Computed values

| crystal | space group | theory | average volume per atom [Å^3/atom] |
|---|---|---|---|
| Rb2MgAu4Te4 | C222 | r²SCAN+rVV10 | 33 |
| La2ThSnS6 | P21/m | r²SCAN+rVV10 | 25 |